Compound; Space group; System; Method; Remark; Result; measured
cubic PdNi₃Mn₄; Im-3m; at 12 GPa; PBEsol; -; "mean density of states in a window of roughly ±0.4 eV centred on E_F 0.826 states/eV per atom; largest atomic spin magnetic moment 3.096 Bohr magnetons"; -
zeta-Mn₂N; -; -; LDA; -; "mean density of states in a window of roughly ±0.4 eV centred on E_F 1.065 states/eV per atom; spin polarization P close to the Fermi level 8.47 %; largest atomic spin magnetic moment 1.657 Bohr magnetons"; ordered moment 1.4 μB (ξ-Fe2N type, for Mn, 230 K, neutron diffraction)
hexagonal Co₆YGe₆; P6/mmm; -; LDA; -; mean density of states in a window of roughly ±0.4 eV centred on E_F 0.644 states/eV per atom; -
monoclinic IrTi₅Hf₂Si₈; Pm; -; r2SCAN; -; mean density of states in a window of roughly ±0.4 eV centred on E_F 0.449 states/eV per atom; -
CrOsO6; P4/mbm; +1% biaxial strain in the (001) plane, other dimensions held; PBEsol; -; "mean density of states in a window of roughly ±0.4 eV centred on E_F 0.453 states/eV per atom; strain-induced change in total energy 2.002 meV/atom; avg. in-plane stress (+ = tension) 2.620 GPa"; -
hexagonal Mn₂Ba₂Sb₂O; P6₃/mmc; -1% biaxial strain in the (0001) plane; AM05; -; "mean density of states in a window of roughly ±0.4 eV centred on E_F 0.494 states/eV per atom; spin polarization P close to the Fermi level -48.23 %; largest atomic spin magnetic moment 4.158 Bohr magnetons"; -
HfMoN2; P-3m1; P-3m1 order with 8% unlike pairs; PBEsol; -; mean density of states in a window of roughly ±0.4 eV centred on E_F 0.407 states/eV per atom; -
tetragonal Al₆Ni₂PtRh₃; P4mm; -2.25% biaxial strain in the (001) plane; PBEsol; -; "mean density of states in a window of roughly ±0.4 eV centred on E_F 0.362 states/eV per atom; strain-induced change in total energy 4.918 meV/atom; avg. in-plane stress (+ = tension) -2.992 GPa"; -
simple cubic Sn; -; -; MS2; -; mean density of states in a window of roughly ±0.4 eV centred on E_F 0.545 states/eV per atom; -
trigonal NbW₃S₇Se; P3m1; +2% biaxial strain in the (0001) plane, other dimensions held; PBE+D3(BJ); doubtful; mean density of states in a window of roughly ±0.4 eV centred on E_F 0.193 states/eV per atom; -
rhombohedral CeC₃O₆H₃; R3m; -1% biaxial strain in the (0001) plane; r2SCAN; -; "mean density of states in a window of roughly ±0.4 eV centred on E_F 0.222 states/eV per atom; spin polarization P close to the Fermi level 99.99 %; largest atomic spin magnetic moment 0.962 Bohr magnetons"; -
TaNbCo4; P-6m2; spins ferromagnetic; LAK; -; "mean density of states in a window of roughly ±0.4 eV centred on E_F 0.846 states/eV per atom; spin polarization P close to the Fermi level -35.17 %; largest atomic spin magnetic moment 1.855 Bohr magnetons"; -
tetragonal Ni₉PtFe₂; P4/mmm; +4.5% biaxial strain in the (100) plane; PW91; -; "mean density of states in a window of roughly ±0.4 eV centred on E_F 1.098 states/eV per atom; spin polarization P close to the Fermi level -52.65 %; largest atomic spin magnetic moment 2.863 Bohr magnetons"; -
hexagonal MoCr₄NbC₆; P-6m2; on the lattice of NbW4MoC6; PBE; -; mean density of states in a window of roughly ±0.4 eV centred on E_F 0.546 states/eV per atom; -
monoclinic IrCS₄; P2₁/c; +1.5% uniaxial strain along [100], other dimensions held; PBE; -; mean density of states in a window of roughly ±0.4 eV centred on E_F 0.138 states/eV per atom; -
trigonal AgCo₆; P-3m1; -; PBEsol; -; "mean density of states in a window of roughly ±0.4 eV centred on E_F 0.909 states/eV per atom; spin polarization P close to the Fermi level -53.05 %; largest atomic spin magnetic moment 1.676 Bohr magnetons"; -
rhombohedral Hf₄CaO₈; R-3m; -; revPBE; -; mean density of states in a window of roughly ±0.4 eV centred on E_F 0.296 states/eV per atom; -
trigonal Ta₆CN₂; P-31c; -; r2SCAN; -; "mean density of states in a window of roughly ±0.4 eV centred on E_F 0.287 states/eV per atom; relative energy vs. P312 ordering 0.184 meV/atom"; -
orthorhombic Co₂Si; Pnma; spins ferromagnetic; RPBE; -; "mean density of states in a window of roughly ±0.4 eV centred on E_F 0.951 states/eV per atom; spin polarization P close to the Fermi level -9.17 %; largest atomic spin magnetic moment 0.475 Bohr magnetons"; -
orthorhombic Mo₁₀Ge₃Si₃; Fmm2; -2.4% uniaxial strain along [100], other dimensions held; PBE; -; "mean density of states in a window of roughly ±0.4 eV centred on E_F 0.663 states/eV per atom; strain-induced change in total energy 10.83 meV/atom; uniaxial stress σ (positive in tension) -9.858 GPa"; -
hexagonal K₂Cs; P6₃/mmc; -; LDA; -; mean density of states in a window of roughly ±0.4 eV centred on E_F 0.851 states/eV per atom; -
monoclinic AlGa₅N₃Sb₃; Pm; +2% biaxial strain in the (010) plane; SCAN; doubtful; mean density of states in a window of roughly ±0.4 eV centred on E_F 0.138 states/eV per atom; -
tetragonal TiZr₂NbO₈; P-4m2; -; PBE; doubtful; "mean density of states in a window of roughly ±0.4 eV centred on E_F 0.304 states/eV per atom; spin polarization P close to the Fermi level 35.85 %"; -
bcc Si; Im-3m; -; LDA; -; "mean density of states in a window of roughly ±0.4 eV centred on E_F 0.454 states/eV per atom; ΔE relative to Pm-3m 170.3 meV/atom"; -
rock-salt LaS; Fm-3m; -; PBE; -; mean density of states in a window of roughly ±0.4 eV centred on E_F 0.541 states/eV per atom; -
cubic SiSe₂; Pa-3; -; r2SCAN; -; mean density of states in a window of roughly ±0.4 eV centred on E_F 0.358 states/eV per atom; -
TiVO4; P21/c; -; r2SCAN; -; "mean density of states in a window of roughly ±0.4 eV centred on E_F 0.222 states/eV per atom; spin polarization P close to the Fermi level 99.79 %; largest atomic spin magnetic moment 1.000 Bohr magnetons"; -
orthorhombic TaNb₃O₈; C222; at 4 GPa; r2SCAN; doubtful: the average over energy may be far from the value at the Fermi level itself, and can even change the other way; mean density of states in a window of roughly ±0.4 eV centred on E_F 0.175 states/eV per atom; -
orthorhombic Ta₃Ti₂HfN₆; Pmm2; -0.75% uniaxial strain along [001]; PW91; -; mean density of states in a window of roughly ±0.4 eV centred on E_F 0.416 states/eV per atom; -
Au4Al5Ga3; P-42m; P-42m order with 58% unlike pairs; PBE; -; "mean density of states in a window of roughly ±0.4 eV centred on E_F 0.332 states/eV per atom; relative energy vs. P-43m ordering 1.943 meV/atom"; -
monoclinic Cu₂ZnCa₃O₆; P2/m; -; r2SCAN; -; mean density of states in a window of roughly ±0.4 eV centred on E_F 0.139 states/eV per atom; -
monoclinic SnCdAu₁₀; C2; -; PBE; -; mean density of states in a window of roughly ±0.4 eV centred on E_F 0.302 states/eV per atom; -